antifluorite rubidium selenide (space group No. 225), under an applied pressure of 2 GPa by GGA-PBEsol (remark: doubtful) → harmonic average of the effective mass of holes over crystal directions 2.042 mₑ
rhombohedral K2O6BrCl (space group No. 160) by GGA-PBEsol → harmonic average of the effective mass of holes over crystal directions 2.099 mₑ, G_VRH 12.01 GPa, isotropic Young's modulus in the Voigt–Reuss–Hill (VRH) scheme 29.55 GPa, elastic stiffness c11 43.01 GPa, elastic stiffness c12 13.40 GPa, elastic stiffness c13 11.96 GPa
rhombohedral ScAl2GaN4 (space group No. 166) by AM05 → harmonic average of the effective mass of holes over crystal directions 0.679 mₑ
cubic SrF2 (space group Fm-3m), +1.5% biaxial strain in the (110) plane by vdW-DF-cx (remark: doubtful) → harmonic average of the effective mass of holes over crystal directions 2.117 mₑ
cubic antiperovskite Ca3NSb, biaxially strained by -1% in the (111) plane by PBE+D4 (remark: doubtful: the gap is so narrow that the bands may be inverted) → harmonic average of the effective mass of holes over crystal directions 0.136 mₑ
rhombohedral germanium carbide (GeC) (space group No. 166), uniaxial strain ∥ [0001]: +2.4% by DFT-LDA (remark: doubtful: the gap is so narrow that the bands may be inverted) → harmonic average of the effective mass of holes over crystal directions 0.304 mₑ
rhombohedral BeHgS2 (space group No. 160), uniaxial strain ∥ [0001]: +1.2% by LAK → harmonic average of the effective mass of holes over crystal directions 0.450 mₑ, strain energy per atom 1.245 meV atom⁻¹, uniaxial tensile stress (negative in compression) 1.660 GPa
cristobalite-type boron arsenate (space group No. 82) by GGA-PBEsol (remark: doubtful) → harmonic average of the effective mass of holes over crystal directions 2.159 mₑ